Formula  Case  Method  Remark  ΔE_seg of the lowest-energy segregation site vs. the most stable bulk Rh site (negative = favourable) [eV]
silver at the symmetric [1-10] tilt boundary Σ3 (112) of fcc rhodium  solute coverage of 1.41 nm⁻²  RPBE  the same calculation in r2SCAN missed its lab check  -0.36